Simulation summary

[r2SCAN+rVV10//rev-vdW-DF2] BCl* + * → B* + Cl* on Rh(111), with * a surface site (remark: not checked against measurements; the slab's lower magnetic state isn't used): reaction energy relative to isolated adsorbed species, without coadsorbate interactions = 0.03 eV
[LAK on r2SCAN geometries] non-crystalline InGaZnO4, Ga atom (bonded to 4 O; 2.65 Å from the defect) at interstitial H (charge -1; as a hydroxyl; nearest metals Zn at 2.5 Å, Ga at 2.7 Å, Zn at 2.7 Å, In at 2.8 Å and Zn at 2.8 Å) (remark: such values missed their lab check; a learned potential made the glass; metals trap two of the electrons, and in HSE06 such forms are almost never as stable as charge +1; includes a lasting rearrangement of the glass): ⁷¹Ga quadrupolar coupling constant C_Q = -14.4 MHz
[r2SCAN+rVV10] a single Mo adatom on Ta(110) under 1.5% of biaxial compression: d_TS(ad–Ta), shortest, lowest-barrier hop = 2.42 Å, h_TS of the easiest hop (zero at the clean surface's outermost atom) = 1.82 Å, Bader charge at the saddle point of the lowest-barrier hop = -0.40 e, magnitude of the Hirshfeld atomic spin population N↑ − N↓ of the adatom at the easiest hop's saddle point = 0.74 μB
[optB88-vdW//rev-vdW-DF2] the reaction IrO(cod)* → IrO* + cod* on Ir(111), cod: 1,5-cyclooctadiene (remark: the same calculation in rev-vdW-DF2 missed its lab check): energy barrier for the surface reaction from the adsorbed initial state = 1.76 eV
[ωB97M-V//ωB97X-D3(BJ)] gas-phase dissociation RuCpCl(CO)⁻ → RuCl(CO) + Cp⁻ (remark: not checked against measurements; a ground state's spin is unsure): ΔE of dissociation at 0 K = 4.01 eV
[r2SCAN-D4//ωB97X-D3(BJ)] gas-phase ion-pair formation e⁻ + GaMe2(dmp) → GaMe(dmp)⁺ + CH3⁻ + e⁻, dmp: 3-dimethylaminopropyl (remark: not checked against measurements): thermochemical threshold at 0 K = 7.96 eV
[LAK] Hf3AlN (space group Cmcm), r2SCAN structure, axes a < c < b: mean Fermi velocity v_F = 5.09 ×10⁵ m/s
[HSE06-D3(BJ)//r2SCAN+rVV10] NiCl2(10-14), reaction Ni* + Cl* + CH3OH(g) → Ni(OCH3)* + HCl(g) at a top Ni atom (originally bonded to 5 Cl), 1.44 nm² cell (remark: not checked against measurements): energy change on ligand uptake = 0.45 eV